Formula & Space group & System & Method & Remark & Result \\
\hline
ordered Hf0.5Zr0.5O2 & Pc & nitrogen on the oxygen site, an ordered alloy, in its lowest form at each charge & hybrid DFT (HSE06) & the supercell may bias an open shell's anisotropy; not checked against measurements & dΔE_f/dε for (001) in-plane biaxial strain (positive in tension), q = +2, εF = 0 at the VBM -90 meV/%; rate of change of formation energy with axial tensile strain, stress applied along [100] only, charge +2, electron chemical potential at the valence band maximum -26 meV/% \\
ZB Ga0.75Sc0.25N containing 12.5% boron (cation basis) & - & stress-free, one quasi-random Ga30Sc12B6N48 cell & DFT (r2SCAN) & not checked against measurements & a lattice parameter 4.509 Å \\
monoclinic ZrO2 & P21/c & Ru on Zr's site, net spin 0 μB at charge -2 and 1 μB at charge -3 & hybrid DFT (HSE06) & a lower electronic state was found; one charge is never the lowest (negative U); one vibration describes it poorly; from an extrapolated curve; such values missed their lab check & electron–phonon coupling strength (Huang–Rhys factor) in charge state -3, from the geometry of charge state -2 80 \\
an isolated pair of neutral Na and Ag atoms & - & lowest electronic state found, relative to the separate atoms & scalar-relativistic r2SCAN & not checked against measurements & interaction energy ΔE_int at 0.2 Å 9481.2 eV; interaction energy ΔE_int at 0.25 Å 5823.2 eV; interaction energy ΔE_int at 0.3 Å 3816.2 eV; interaction energy ΔE_int at 0.35 Å 2648.0 eV; interaction energy ΔE_int at 0.4 Å 1906.1 eV; interaction energy ΔE_int at 0.45 Å 1381.7 eV \\
the Si adatom on Si-terminated fluorite NiSi2(111) & - & ideal cut, lowest-energy termination & r2SCAN + transition-state theory with r2SCAN vibrations & this method missed its lab check on pure metals' adatoms; this ideal face wouldn't be stable in equilibrium & base-10 logarithm of the defect diffusion coefficient (cm²/s) at 300 °C -12.2 \\
gaseous SnMe3(SiH3) & - & name: trimethyl(silyl)tin & ωB97X-D3(BJ) & - & zero-point energy 3.631 eV \\
amorphous InGaZnO_x (In/Ga/Zn molar ratio 2/3/1) & - & O atom (bonded to 2 In and 1 Ga; 3.56 Å from the defect) at an O vacancy holding one H (charge +1; as H on metal; the missing O was bonded to 2 In, 1 Ga and 1 Zn; nearest metals Ga at 1.8 Å, In at 2.1 Å, Zn at 2.5 Å, In at 2.5 Å and In at 3.6 Å) & LAK on r2SCAN geometries & such values missed their lab check; a learned potential made the glass & oxygen-17 quadrupolar coupling C_Q 5.46 MHz \\
a single Cu adatom on Cu(100) with Ge in a quarter of its top layer & - & - & r2SCAN+rVV10 & not checked against measurements; the added element's arrangement is assumed & adatom migration barrier for hopping in the most favourable direction 0.636 eV; exchange diffusion barrier with a surface atom 0.341 eV \\
gaseous GeH2(PH3) & - & name: dihydrido(phosphine)germanium & binary-encounter-Bethe (BEB) theory on Hartree-Fock orbitals with an ωB97M-V threshold & not checked against measurements & total ionization cross section at an incident electron energy of 70 eV 9.63 Å²; total ionization cross section at an incident electron energy of 100 eV 8.78 Å²; total ionization cross section at an incident electron energy of 200 eV 6.35 Å²; total ionization cross section at an incident electron energy of 500 eV 3.46 Å²; total ionization cross section at an incident electron energy of 1000 eV 2.04 Å² \\
amorphous In-Ga oxide (In:Ga = 3:1) & - & O atom (bonded to 3 In and 1 Ga; 2.65 Å from the defect) at an O vacancy (charge 0; the missing O was bonded to 3 In and 1 Ga; nearest metals Ga at 1.6 Å, In at 1.9 Å, In at 2.4 Å, In at 2.5 Å and In at 3.7 Å) & HSE06 on r2SCAN geometries & such values missed their lab check; a learned potential made the glass; the sign means little, as η is near 1 & oxygen-17 quadrupolar coupling C_Q 1.75 MHz \\
TiN(111), with a full layer of O in the places of the next N, and H on one O in three, carrying the product of O-H* + RuO4 → O* and (RuO4·H)* & - & reaction RuO3(OH)* + H2 → RuHO2(OH)2*, 0.93 nm² cell, gas at 10 Pa & transition-state theory on optB88-vdW//r2SCAN+rVV10 & not checked against measurements; a structure isn't fully relaxed; includes a rearrangement of the surface; the adsorbed molecule has a nearly broken bond; the product can fall back, so it assumes a further step that takes 1 s; the reference surface relaxed to a lower form & log10 of the net rate per site in s⁻¹ at 150 °C, ignoring competing reactions -0.8; log10 of the net rate per site in s⁻¹ at 250 °C, ignoring competing reactions -1.9; log10 of the net rate per site in s⁻¹ at 350 °C, ignoring competing reactions -3.3; log10 of the net rate per site in s⁻¹ at 450 °C, ignoring competing reactions -4.3 \\
pair of neutral He and Cu atoms in vacuum & - & lowest electronic state found, head-on collision, by centre-of-mass energy & scalar-relativistic Hartree-Fock & not checked against measurements & apsis of the collision at 1000 eV 0.2229 Å; apsis of the collision at 3000 eV 0.1238 Å \\